{"formula": "PtRh5", "sg": "P4/mmm", "xc": "HSEsol", "calculated band gap [eV]": 0.00}
{"formula": "PtZnMgO4", "sg": "Imma", "xc": "HSE06", "calculated band gap [eV]": 2.70}
{"formula": "ordered Si0.5Ge2.5P4", "sg": "Cc", "xc": "HSE06", "calculated band gap [eV]": 1.17}
{"formula": "wurtzite CdS", "case": "+2.25% [0001]/[1-100] shear strain", "xc": "DSH", "calculated band gap [eV]": 2.55, "measured": "unstrained CdS (P63mc): band gap = 2.4 eV (bulk)"}
{"formula": "Al4PtIr3", "sg": "P4/mmm", "xc": "WC", "calculated band gap [eV]": 0.00}
{"formula": "Y2Zr2O7", "sg": "C2/m", "xc": "optB86b-vdW", "calculated band gap [eV]": 4.42}
{"formula": "H3OI", "sg": "R3m", "xc": "rVV10", "remark": "doubtful: it relaxed to a cell whose proportions differ from the given one's by over 8%", "calculated band gap [eV]": 3.35}
{"formula": "GaCd2PN4", "sg": "Pmn2_1", "case": "with the lattice vectors of Cd2InPN4", "xc": "SOGGA11-X", "calculated band gap [eV]": 3.56}